Simulation summary

| formula | symmetry | method | theoretical absorber band gap in the cell [eV] |
|---|---|---|---|
| Rb2Ge2S5 | C2/c, #15 | HSE06, with r²SCAN's spin-orbit correction | 3.58 |